First-principles data

KAuBr2Cl2 (No. 15) | r²SCAN+rVV10 | average electron effective mass 5.20 m_e
ZnF2 (No. 137) | r2SCAN | average electron effective mass 0.44 m_e